{"compound": "rhombohedral ordered Cs1.5Na1.5As", "space_group": "R-3m", "method": "N12-SX", "computed band-gap energy [eV]": 0.66}